According to r2SCAN meta-GGA, Zr-site La (La_Zr) in ZrHfO₄ in #7 (net spin 1 μB at charge 0 and 0 μB at charge -1) (remark: the same atoms are lower as another defect; such values missed their lab check) has an effective phonon energy (charge 0, along the 0/-1 configuration coordinate) of 26 meV, a relaxation energy (charge -1, from the geometry of charge 0) of 1.18 eV, a Huang Rhys factor (charge -1, from the geometry of charge 0) of 30, an effective phonon energy (charge -1, along the 0/-1 configuration coordinate) of 34 meV and an emission width at 0 K (electron capture at charge 0) of 0.60 eV. At the r2SCAN meta-GGA level, Hf-site Ti adjacent to Li in an interstitial position (Ti_Hf–Liᵢ) in monoclinic HfO₂ in #14 (net spin 1 μB at charge +2 and 0 μB at charge +1) (remark: the same atoms are lower as another defect; one charge would lose its carrier to a band; such values missed their lab check) shows an effective phonon energy (charge +2, along the +2/+1 configuration coordinate) of 22 meV, a relaxation energy (charge +1, from the geometry of charge +2) of 0.96 eV, a Huang Rhys factor (charge +1, from the geometry of charge +2) of 29, an effective phonon energy (charge +1, along the +2/+1 configuration coordinate) of 27 meV and an emission width at 0 K (electron capture at charge +2) of 0.49 eV. At the HSE06 hybrid DFT level, C on As's site next to a vacancy of Ga in zinc-blende GaAs in F-43m (net spin 1 μB at charge -1 and 2 μB at charge -2, in a metastable form at charge -1) (remark: may be a broken-symmetry spin state; the pair isn't bound at some charges; such values missed their lab check) shows an effective phonon energy (charge -1, along the -1/-2 configuration coordinate) of 10 meV, a relaxation energy (charge -2, from the geometry of charge -1) of 0.20 eV, a Huang Rhys factor (charge -2, from the geometry of charge -1) of 16, an effective phonon energy (charge -2, along the -1/-2 configuration coordinate) of 12 meV and an emission width at 0 K (electron capture at charge -1) of 0.11 eV. According to HSE06 hybrid DFT, Zr-site La (La_Zr) in m-ZrO₂ (net spin 3 μB at charge +2 and 2 μB at charge +1) (remark: the same atoms are lower as another defect; such values missed their lab check) has an effective phonon energy (charge +2, along the +2/+1 configuration coordinate) of 33 meV, a relaxation energy (charge +1, from the geometry of charge +2) of 1.27 eV, a Huang Rhys factor (charge +1, from the geometry of charge +2) of 30, an effective phonon energy (charge +1, along the +2/+1 configuration coordinate) of 37 meV and an emission width at 0 K (electron capture at charge +2) of 0.58 eV. According to DD-r2SCAN, Ga-site Mg adjacent to Ga-site Zn (Mg_Ga–Zn_Ga) in wurtzite GaN in #186 (net spin 2 μB at charge 0 and 1 μB at charge -1) (remark: such values missed their lab check) has an effective phonon energy (charge 0, along the 0/-1 configuration coordinate) of 21 meV, a relaxation energy (charge -1, from the geometry of charge 0) of 0.23 eV, a Huang Rhys factor (charge -1, from the geometry of charge 0) of 3.8, an effective phonon energy (charge -1, along the 0/-1 configuration coordinate) of 38 meV and an emission width at 0 K (electron capture at charge 0) of 0.32 eV.